{"formula": "GaH6K2Na", "sg": "No. 225", "xc": "PBEsol", "remark": "doubtful: the cell and its end members may not have kept one structure", "energy of mixing ΔE_mix (reference states: K3GaH6 and Na3GaH6, both in space group Fm-3m) [meV atom⁻¹]": -74.22}
{"formula": "GaH6KNa2", "sg": "No. 225", "xc": "BLYP", "remark": "doubtful: it includes the strain energy of another functional's geometry", "energy of mixing ΔE_mix (reference states: K3GaH6 and Na3GaH6, both in space group Fm-3m) [meV atom⁻¹]": 105.8}